Computed values

tetragonal FeI4Li (I-4) was studied in HISS (remark: not the ground state), where its lowest zone-center optical phonon frequency (negative if imaginary) equals 24.99 cm^-1.
NaTaN2 (R-3m) (at 5 GPa) was studied in MACE-MPA-0 (machine-learned potential), where its V/N equals 11.9 Å³/atom.